Simulation summary

crystal; symmetry; case; functional; result
tetragonal TaRbCs2O8; I-42m, #121; -; LDA; mean atomic volume 16.6 Å³ per atom
In3GaP4; P-43m; -; PBEsol+D3; "polycrystalline transverse sound velocity 2.726 km s⁻¹; Debye temperature from elastic wave velocities 315.8 K"
(11-20)-oriented rhombohedral elemental antimony surface; -; 6.6 Å thick film; r2SCAN; ionization potential (IP) 4.83 eV
tetragonal Ti2LaKO6; P4/mmm, #123; neutral La vacancy, supercell size: 40 atoms; LDA; "average nearest-neighbor outward relaxation at the defect site 0.105 Å; maximum host-atom displacement Δr_max 0.127 Å"